TM gives the (110) surface of CuAuSn in F-43m (4.3 Å film) a WF of 4.32 eV. WC gives a neutral In vacancy (next to 12 In) in In7Al in Fm-3m (32-atom cell) (remark: doubtful) a D(E) averaged from about 0.4 eV below to about 0.4 eV above EF of 0.559 states/eV per atom. DFT (LDA) predicts that a neutral Rb interstitial (Rb_i) in CoRb3H6 in #225 (40-atom cell, chemical potentials of the pure elements) (remark: doubtful: it includes the strain energy of another functional's geometry) has a formation energy of 3.53 eV. DFT (r2SCAN) gives a Ga6Cu8Ni(0001) slab in #148 (slab thickness = 9.9 Å) a nearest-neighbor distance averaged over all atoms of 2.405 angstrom, a film thickness (nucleus to nucleus) of 7.681 angstrom and a minimum nearest-neighbour distance of 2.355 angstrom. hybrid DFT (HSE06) gives TaInNi2O6 in #146 a calculated width of the largest electronic gap close to EF of 4.460 eV, a calculated energy gap between occupied and unoccupied states of 4.460 eV and a largest on-site spin moment of 1.727 μ_B. DSH gives a Sc-for-Zn substitution (ScZn) (site 2 of 2) in 4H-zinc monosulfide (1 in every 16 substituted) a calculated energy gap between occupied and unoccupied states of 0.000 eV. r2SCAN+rVV10 gives Zn substituting for Tl (4-fold site) in Tl4ZrS4 in C2/m (1 in 12) (remark: doubtful: the k-mesh, or the interpolation on it, may be too coarse) a calculated width of the largest electronic gap close to EF of 1.609 eV. DFT (r2SCAN) gives neutral Tl on the I site (TlI) in a sheet of TlAcI (cell size N_atoms = 24) a total spin magnetic moment of the cell of 2 μ_B and a largest on-site spin moment of 0.667 μ_B.